Computed values

compound  space group  theory  result
K2Mo3As4O20  C2/c  r2SCAN meta-GGA  hole mass 6° off the c-axis 12 m_0; hole effective mass at 6° from the normal to the bc plane 41 m_0
Ca3USc2As6  C2/m  r2SCAN meta-GGA  hole effective mass at 4° from the normal to the bc plane 1.4 m_0; hole mass along the b-axis 1.8 m_0; hole mass 4° off the c-axis 1.8 m_0
IrCdTlH6  P312  r2SCAN meta-GGA  m* of holes parallel to the (001) plane 1.1 m_0; m_h* along c 0.53 m_0
PoCl6F2  P-1  r²SCAN+rVV10  m_h* (2° from a) 2.1 m_0; hole mass 3° off the c-axis 32 m_0